{"compound": "Ba3Sr3Sb2P4", "space_group": "P-62m", "method": "r2SCAN+rVV10", "E(VB) − E(VB−1) [eV]": 0.00}
{"compound": "YU3P4", "space_group": "Cmmm", "method": "r²SCAN", "magnetic moment per atom [Bohr magnetons per atom]": 1.00}